BaSrMgZnN (space group Pmmm, orthorhombic), superlattice period 1 + 1; DFT (PBEsol); volume 24.9 Å³/atom
Mg2Ag2AsP (space group P4/nmm, tetragonal), superlattice period 4 + 4; r2SCAN meta-GGA; volume 18.3 Å³/atom
Hf3Ti3Al2 (space group Pmm2, orthorhombic), superlattice period 1 + 1; MACE-MPA-0 (machine-learned potential); volume 18.6 Å³/atom
Ba3STeSe (space group P2/c, monoclinic), superlattice period 2 + 2; DFT (PBEsol); volume 36.3 Å³/atom